Simulation summary

Experiment gives unstrained NTa (ε, hexagonal, P-62m) a band gap of 0 eV (a metal, no gap). WC-type NTa (+2.4% uniaxial deformation along [11̄00], cell otherwise fixed) was studied in r²SCAN+SOC, where its theoretical electronic band gap equals 0.00 eV.
Within PBE+D3(BJ), ScOBiS2 [P4/nmm] is found to have a mh* (harmonic average over directions) of 0.189 m0.